{"formula": "Ge2Te3 (10-13)", "sg": "P-31m", "xc": "r2SCAN+D4", "E_vac − E_F [eV]": 4.88}
{"formula": "Ti2Pd2Au (100)", "sg": "Cmcm", "xc": "DFT-PBEsol", "E_vac − E_F [eV]": 5.00}
{"formula": "AuCu3-type YIn3 (111)", "xc": "DFT-r2SCAN", "E_vac − E_F [eV]": 4.00}
{"formula": "Ba2Ag2Sn (201)", "sg": "C2/c", "xc": "r2SCAN+rVV10", "E_vac − E_F [eV]": 2.47}